First-principles data

H-terminated Si(110) (one H per top Si atom) with 1.6 HF per nm² adsorbed, removal of one surface atom as SiF2(g), 1.25 nm² cell by rev-vdW-DF2//r2SCAN+rVV10 (remark: not checked against measurements; a rebuilt layer, which a real surface needn't reach; an upper bound) → removal energy (at the easiest site found, with any ligands taken from the surface) 1.31 eV
Si0.5Ge0.5(100)-(2×1) with one Cl on each dimer atom, after exchanging 1.6 Cl per nm² for F, removal of one surface atom as SiF(g), 1.23 nm² cell by RPBE//r2SCAN+rVV10 (remark: not checked against measurements; an upper bound; one random arrangement of the alloy) → removal energy (at the easiest site found, with any ligands taken from the surface) 4.43 eV
initially bare Al(111), after adsorbing 10.9 O per nm², removal of one surface atom as AlO(g), 0.83 nm² cell by rev-vdW-DF2//r2SCAN+rVV10 (remark: not checked against measurements; an upper bound) → removal energy (at the easiest site found, with any ligands taken from the surface) 6.19 eV
clean Cu(111) surface after uptake of 4.6 S atoms/nm², removal of one surface atom as Cu(g), 0.66 nm² cell by r2SCAN+rVV10 (remark: not checked against measurements; an upper bound) → removal energy (at the easiest site found, with any ligands taken from the surface) 4.72 eV